InZn₂Zr₃ [P4/mmm]; MACE-MPA-0 (machine-learned potential); polycrystalline shear modulus in the Voigt-Reuss-Hill approximation: 39.51 GPa; isotropic Young's modulus in the Voigt–Reuss–Hill (VRH) scheme: 103.9 GPa; C11: 127.0 GPa; C12: 65.35 GPa; C13: 84.88 GPa; C33: 120.4 GPa
CdPbCaO₂I₂ [Cm]; MACE-MPA-0+D3(BJ) (machine-learned potential); polycrystalline shear modulus in the Voigt-Reuss-Hill approximation: 16.05 GPa; isotropic Young's modulus in the Voigt–Reuss–Hill (VRH) scheme: 41.57 GPa; highest zone-center phonon frequency of the computed cell: 463.9 1/cm; VRH Poisson's ratio: 0.295; aggregate compressional wave velocity V_P: 2.975 km/s; aggregate shear-wave velocity V_S: 1.604 km/s
ordered Cd₀.₅Zn₀.₅S₀.₈₇₅Se₀.₁₂₅ [P3m1]; PET-OMat-S+D3(BJ) (machine-learned potential); polycrystalline shear modulus in the Voigt-Reuss-Hill approximation: 20.47 GPa; isotropic Young's modulus in the Voigt–Reuss–Hill (VRH) scheme: 55.45 GPa; C11: 90.26 GPa; C12: 48.94 GPa; C13: 43.94 GPa; C33: 119.0 GPa
L12 Ni₃Ti; MEAM (force field); polycrystalline shear modulus in the Voigt-Reuss-Hill approximation: 75.24 GPa; isotropic Young's modulus in the Voigt–Reuss–Hill (VRH) scheme: 196.2 GPa; C11: 233.6 GPa; C12: 133.7 GPa; C44: 99.03 GPa; VRH Poisson's ratio: 0.304
NiRb₂Br₅ [I4mm]; PBEsol; polycrystalline shear modulus in the Voigt-Reuss-Hill approximation: 5.57 GPa; isotropic Young's modulus in the Voigt–Reuss–Hill (VRH) scheme: 14.67 GPa; C11: 20.02 GPa; C12: 9.75 GPa; C13: 10.94 GPa; C33: 16.67 GPa
Cs₂SeS₂ [Cmc2₁]; PET-OMat-S (machine-learned potential); polycrystalline shear modulus in the Voigt-Reuss-Hill approximation: 5.49 GPa; isotropic Young's modulus in the Voigt–Reuss–Hill (VRH) scheme: 14.09 GPa; VRH Poisson's ratio: 0.284; aggregate compressional wave velocity V_P: 2.242 km/s; aggregate shear-wave velocity V_S: 1.231 km/s; Debye temperature (elastic): 122.1 K
scheelite-type CaMoO4 [I41/a]; PET-OMAD-S (machine-learned potential); polycrystalline shear modulus in the Voigt-Reuss-Hill approximation: 35.21 GPa; isotropic Young's modulus in the Voigt–Reuss–Hill (VRH) scheme: 92.27 GPa; C11: 140.8 GPa; C12: 66.29 GPa; C13: 49.07 GPa; C33: 124.1 GPa; vs observed: shear modulus = 39.84 GPa (293 K, Hill average from single-crystal elastic constants), Young's modulus = 103 GPa, C11 = 145 GPa (tetragonal 4/m, single crystal), C12 = 64.8 GPa (single crystal, 293 K), C13 = 48.43 GPa (single crystal), C33 = 126 GPa (single crystal, 293 K)
Cd₇Se₅Te₂ [R3m]; PBEsol; polycrystalline shear modulus in the Voigt-Reuss-Hill approximation: 14.66 GPa; isotropic Young's modulus in the Voigt–Reuss–Hill (VRH) scheme: 39.92 GPa; C11: 71.98 GPa; C12: 38.18 GPa; C13: 33.97 GPa; C33: 76.76 GPa
In₃ZnPTe₃Se [P1]; PET-MAD-S 1.6 (machine-learned potential); polycrystalline shear modulus in the Voigt-Reuss-Hill approximation: 20.25 GPa; isotropic Young's modulus in the Voigt–Reuss–Hill (VRH) scheme: 50.41 GPa; highest zone-center phonon frequency of the computed cell: 316.6 1/cm; excess enthalpy over a mechanical mixture of P1 ZnIn₃PTe₄ and P1 ZnIn₃PSe₄: 4.176 meV/atom; VRH Poisson's ratio: 0.245; aggregate compressional wave velocity V_P: 3.325 km/s
GaCdNaTe₃ [Cm]; r2SCAN (remark: doubtful: the cell is unstable against strain in DFT); polycrystalline shear modulus in the Voigt-Reuss-Hill approximation: 6.30 GPa; isotropic Young's modulus in the Voigt–Reuss–Hill (VRH) scheme: 17.68 GPa; VRH Poisson's ratio: 0.403; aggregate compressional wave velocity V_P: 2.881 km/s; aggregate shear-wave velocity V_S: 1.164 km/s; Debye temperature (elastic): 120.0 K
Al₄In₂AsP₃Sb₂ [C2]; PBEsol; polycrystalline shear modulus in the Voigt-Reuss-Hill approximation: 32.19 GPa; isotropic Young's modulus in the Voigt–Reuss–Hill (VRH) scheme: 83.03 GPa; highest zone-center phonon frequency of the computed cell: 389.8 1/cm; excess enthalpy over a mechanical mixture of Imm2 InAl₂P₂Sb and Imm2 InAl₂As₂Sb: 0.151 meV/atom; VRH Poisson's ratio: 0.290; empirically predicted hardness H_V: 4.860 GPa
Zn₂Cd₂Be₃Te₇ [R3m]; PET-OMAD-S (machine-learned potential); polycrystalline shear modulus in the Voigt-Reuss-Hill approximation: 22.91 GPa; isotropic Young's modulus in the Voigt–Reuss–Hill (VRH) scheme: 59.51 GPa; C11: 79.68 GPa; C12: 31.04 GPa; C13: 30.35 GPa; C33: 103.2 GPa
BiMgSbF₁₂ [P1]; rVV10; polycrystalline shear modulus in the Voigt-Reuss-Hill approximation: 16.72 GPa; isotropic Young's modulus in the Voigt–Reuss–Hill (VRH) scheme: 40.58 GPa; highest zone-center phonon frequency of the computed cell: 637.4 1/cm; excess enthalpy over a mechanical mixture of P1̄ MgBi₂F₁₂ and P1̄ MgSb₂F₁₂: 0.557 meV/atom; VRH Poisson's ratio: 0.213
CaYGe2 [Amm2]; PET-OMAD-S (machine-learned potential); polycrystalline shear modulus in the Voigt-Reuss-Hill approximation: 42.99 GPa; isotropic Young's modulus in the Voigt–Reuss–Hill (VRH) scheme: 105.9 GPa; VRH Poisson's ratio: 0.232; aggregate compressional wave velocity V_P: 4.955 km/s; aggregate shear-wave velocity V_S: 2.928 km/s; Debye temperature (elastic): 341.1 K
GaCu₂BS₄ [I4̄]; r2SCAN; polycrystalline shear modulus in the Voigt-Reuss-Hill approximation: 50.03 GPa; isotropic Young's modulus in the Voigt–Reuss–Hill (VRH) scheme: 129.1 GPa; highest zone-center phonon frequency of the computed cell: 599.6 1/cm; excess enthalpy over a mechanical mixture of I4̄2d CuBS₂ and I4̄2d CuGaS₂: 9.095 meV/atom; VRH Poisson's ratio: 0.290; aggregate compressional wave velocity V_P: 6.282 km/s
Al₆Pd₄RuCo [I4/mmm]; HISS; polycrystalline shear modulus in the Voigt-Reuss-Hill approximation: 89.61 GPa; isotropic Young's modulus in the Voigt–Reuss–Hill (VRH) scheme: 230.8 GPa; VRH Poisson's ratio: 0.288; aggregate compressional wave velocity V_P: 6.250 km/s; aggregate shear-wave velocity V_S: 3.413 km/s; Debye temperature (elastic): 476.6 K
TiMoSi [Ima2]; PET-MAD-S 1.6 (machine-learned potential); polycrystalline shear modulus in the Voigt-Reuss-Hill approximation: 114.5 GPa; isotropic Young's modulus in the Voigt–Reuss–Hill (VRH) scheme: 280.0 GPa; VRH Poisson's ratio: 0.223; aggregate compressional wave velocity V_P: 7.053 km/s; aggregate shear-wave velocity V_S: 4.212 km/s; Debye temperature (elastic): 566.0 K
PdTa [P4/mmm]; PET-OMat-S (machine-learned potential); polycrystalline shear modulus in the Voigt-Reuss-Hill approximation: 84.73 GPa; isotropic Young's modulus in the Voigt–Reuss–Hill (VRH) scheme: 222.9 GPa; C11: 383.3 GPa; C12: 101.4 GPa; C13: 123.2 GPa; C33: 351.4 GPa
LiBiTe2 [R-3m]; PBEsol; polycrystalline shear modulus in the Voigt-Reuss-Hill approximation: 20.73 GPa; isotropic Young's modulus in the Voigt–Reuss–Hill (VRH) scheme: 51.84 GPa; C11: 66.97 GPa; C12: 20.23 GPa; C13: 22.13 GPa
TaNb₂HfN₄ [P3m1]; PET-OMat-S (machine-learned potential); polycrystalline shear modulus in the Voigt-Reuss-Hill approximation: 162.5 GPa; isotropic Young's modulus in the Voigt–Reuss–Hill (VRH) scheme: 415.9 GPa; C11: 539.7 GPa; C12: 207.6 GPa; C13: 193.9 GPa; C33: 566.3 GPa
InScGaAl2N5 [Cm]; PET-OMAD-S (machine-learned potential); polycrystalline shear modulus in the Voigt-Reuss-Hill approximation: 69.09 GPa; isotropic Young's modulus in the Voigt–Reuss–Hill (VRH) scheme: 182.1 GPa; highest zone-center phonon frequency of the computed cell: 721.7 1/cm; excess enthalpy over a mechanical mixture of Imm2 InGa₂Al₂N₅ and Imm2 InSc₂Al₂N₅: 9.583 meV/atom; VRH Poisson's ratio: 0.318; aggregate compressional wave velocity V_P: 7.352 km/s
SrTa2Pt2 [I4/mmm]; PET-OMat-S (machine-learned potential); polycrystalline shear modulus in the Voigt-Reuss-Hill approximation: 40.83 GPa; isotropic Young's modulus in the Voigt–Reuss–Hill (VRH) scheme: 107.7 GPa; C11: 163.8 GPa; C12: 60.55 GPa; C13: 79.05 GPa; C33: 127.6 GPa
CaPbCl4 [P4/mmm]; LDA; polycrystalline shear modulus in the Voigt-Reuss-Hill approximation: 15.10 GPa; isotropic Young's modulus in the Voigt–Reuss–Hill (VRH) scheme: 41.17 GPa; C11: 68.98 GPa; C12: 50.45 GPa; C13: 29.40 GPa
NaTaF6 [Fm-3m]; PBEsol; polycrystalline shear modulus in the Voigt-Reuss-Hill approximation: 10.01 GPa; isotropic Young's modulus in the Voigt–Reuss–Hill (VRH) scheme: 26.38 GPa; C11: 60.57 GPa; C12: 5.95 GPa; C44: 4.31 GPa
ordered K₁.₅Na₀.₅N₂I [Cm]; PET-MAD-S 1.6 (machine-learned potential); polycrystalline shear modulus in the Voigt-Reuss-Hill approximation: 6.92 GPa; isotropic Young's modulus in the Voigt–Reuss–Hill (VRH) scheme: 17.78 GPa; VRH Poisson's ratio: 0.284; aggregate compressional wave velocity V_P: 2.879 km/s; aggregate shear-wave velocity V_S: 1.581 km/s; Debye temperature (elastic): 174.9 K
CdCa₂IBr₅ [Cm]; SevenNet-l3i5+D3(BJ) (machine-learned potential); polycrystalline shear modulus in the Voigt-Reuss-Hill approximation: 7.15 GPa; isotropic Young's modulus in the Voigt–Reuss–Hill (VRH) scheme: 18.44 GPa; highest zone-center phonon frequency of the computed cell: 219.3 1/cm; excess enthalpy over a mechanical mixture of C2/m Ca₂CdI₆ and C2/m Ca₂CdBr₆: -6.738 meV/atom; VRH Poisson's ratio: 0.289
Sr2HgGe [Fm-3m]; r2SCAN; polycrystalline shear modulus in the Voigt-Reuss-Hill approximation: 27.06 GPa; isotropic Young's modulus in the Voigt–Reuss–Hill (VRH) scheme: 65.44 GPa; C11: 77.22 GPa; C12: 17.65 GPa; C44: 25.38 GPa
ZrBi₂ZnO₆ [R3]; SevenNet-0 (machine-learned potential); polycrystalline shear modulus in the Voigt-Reuss-Hill approximation: 17.41 GPa; isotropic Young's modulus in the Voigt–Reuss–Hill (VRH) scheme: 48.48 GPa; C11: 146.6 GPa; C12: 87.26 GPa; C13: 35.12 GPa; C33: 99.47 GPa
ordered Sr₀.₅Ca₀.₅W₀.₅Mo₀.₅O₄ [I4̄]; PET-OMat-S (machine-learned potential); polycrystalline shear modulus in the Voigt-Reuss-Hill approximation: 28.66 GPa; isotropic Young's modulus in the Voigt–Reuss–Hill (VRH) scheme: 75.30 GPa; C11: 115.8 GPa; C12: 54.38 GPa; C13: 42.21 GPa; C33: 101.2 GPa
scheelite-type VLuO₄ [I4₁/a]; PBEsol; polycrystalline shear modulus in the Voigt-Reuss-Hill approximation: 62.01 GPa; isotropic Young's modulus in the Voigt–Reuss–Hill (VRH) scheme: 165.0 GPa; C11: 269.8 GPa; C12: 132.9 GPa; C13: 107.6 GPa
ordered In₀.₂Al₀.₈Sb₀.₈As₀.₂ [R3m]; PBEsol; polycrystalline shear modulus in the Voigt-Reuss-Hill approximation: 27.02 GPa; isotropic Young's modulus in the Voigt–Reuss–Hill (VRH) scheme: 69.35 GPa; C11: 92.62 GPa; C12: 36.45 GPa; C13: 29.60 GPa; C33: 103.5 GPa
ZnBr₃ [C2]; PET-OMAD-S (machine-learned potential); polycrystalline shear modulus in the Voigt-Reuss-Hill approximation: 3.67 GPa; isotropic Young's modulus in the Voigt–Reuss–Hill (VRH) scheme: 8.80 GPa; VRH Poisson's ratio: 0.198; aggregate compressional wave velocity V_P: 1.592 km/s; aggregate shear-wave velocity V_S: 0.978 km/s; Debye temperature (elastic): 100.2 K